Calculated properties

compound; method; band offset CBM(Al₀.₂₅Ga₀.₇₅As₀.₃₇₅Sb₀.₆₂₅) − CBM(AlAs₀.₆₂₅Sb₀.₃₇₅) [eV]; calculated Eg(Al₀.₂₅Ga₀.₇₅As₀.₃₇₅Sb₀.₆₂₅) [eV]
junction between AlAs₁₋ₓSbₓ (x = 0.375) and Al₀.₂₅Ga₀.₇₅As₀.₃₇₅Sb₀.₆₂₅, pseudomorphic on InP(001); HSE06 with spin–orbit coupling; 0.009; 1.030